crystal; space group; method; remark; formation energy from the elements [eV/atom]
GaAl₂BSb₄; P3m1, no. 156; DFT-PBEsol; -; 0.14
VRh; Pm-3m; DFT-PBEsol; -; -0.16
Sn₂Pb₂SSe₂Te; Pmm2, no. 25; PET-MAD-S 1.6 (machine-learned potential); -; -0.49
Ca₄O₃F₂; C2/m, no. 12; DFT (LDA); doubtful: it includes the strain energy of another functional's geometry; -3.58
CsHg₂; Imma, no. 74; DFT-r2SCAN; -; -0.29
BTeF; Amm2; RPA@r2SCAN; -; -0.99
Rh2PdSb; I4/mmm; PET-MAD-S 1.6 (machine-learned potential); -; -0.30
HgBe₃Se₄; P4̄3m, no. 215; PET-OMat-S (machine-learned potential); -; -0.56